Calculations on SrCaNCl in R3m with PBEsol yield a volume of 20.3 Å³ per atom. With HSE06, we obtain for the (100) surface of CaFe2SiP in I4mm (3.9 Å film) a largest spin moment on one atom of 2.663 μB. With HSE06, we obtain for a neutral copper-on-silver antisite in Cu2Ag in Fd-3m, no. 227 (48-site supercell, μ_Cu at the Cu-rich limit) (remark: doubtful: it includes the strain energy of another functional's geometry) a defect formation energy of 0.43 eV. Calculations on a neutral barium-site vacancy (next to 8 Si and 4 Zn) in ZnBa2Si3 in Fmmm, no. 69 (periodic cell with 24 atoms) with r2SCAN+SOC yield a density of states within about 0.4 eV of the Fermi level of 0.299 states/eV per atom.